Simulation summary

Formula & Space group & System & Method & Remark & Result \\
\hline
amorphous In-Ga-Zn oxide (In:Ga:Zn = 3:1:2) & - & O atom (bonded to 2 In and 2 Zn at 2.02 to 2.23 Å), defect-free, quenched sample 2 & LAK on r2SCAN geometries & such values missed their lab check; a learned potential made the glass & ¹⁷O C_Q 3.75 MHz \\
amorphous 1:3:6 indium-gallium-zinc oxide & - & O atom (bonded to 1 In, 1 Ga and 1 Zn; 1.74 Å from the defect) at interstitial H (charge +1; as a hydroxyl; nearest metals Ga at 2.3 Å, Zn at 2.5 Å, In at 2.6 Å, In at 2.9 Å and Ga at 2.9 Å) & DFT-r2SCAN & not checked against measurements; a learned potential made the glass; without the cell's charged background, about 0.2 eV higher per unit of positive charge; with the core hole its sign may differ & initial-state O 1s binding energy relative to the average for oxygen in the defect-free film 0.24 eV; initial-state O 1s core-level binding energy shift relative to the same atom in the defect-free structure 0.54 eV \\
TaC & Fm-3m & Pt on Ta's site & RPBE on r2SCAN geometries & not checked against measurements & solution energy of Pt relative to bulk Pt and bulk Ta 5.21 eV \\
Co_Al at the Σ5(310)[001] STGB in RuAl (CsCl structure) & - & 3.55 at/nm² of solute & LDA + Landauer transport & the same calculation in r2SCAN missed its lab check on pure metals' clean boundaries; what a magnetic solute adds depends strongly on the functional; may not be converged & spin-up specific resistance 4.49 fΩ m²; spin-resolved specific resistance (spin down) 4.69 fΩ m² \\